DFT results

free-standing (111) slab of nonpolar orthorhombic (Pbcn) ZrO2 with 3 cation layers, bare slab, Miller indices for a 5.0 × 5.6 × 5.2 Å cell
functional: r2SCAN on r2SCAN+rVV10 geometries
remark: not checked against measurements
bulk energy of the parent phase with respect to monoclinic P21/c bulk: 125.9 meV per cation

a free-standing (100) film of 8 cation layers cut from tetragonal (P42/nmc) HfO2, indexed on a 3.6 × 3.6 × 5.2 Å cell, 1×2 cell, bare
functional: LDA on r2SCAN+rVV10 geometries
remark: not checked against measurements
bulk energy of the parent phase with respect to monoclinic P21/c bulk: 114.6 meV per cation

free-standing (001) slab of antipolar orthorhombic (Pbca) Hf0.5Zr0.5O2 with 2 cation layers, Miller indices referred to a 10.0 × 5.2 × 5.1 Å cell, alternating Hf and Zr planes, clean surface
functional: r2SCAN+rVV10
remark: not checked against measurements
bulk energy of the parent phase with respect to monoclinic P21/c bulk: 22.0 meV per cation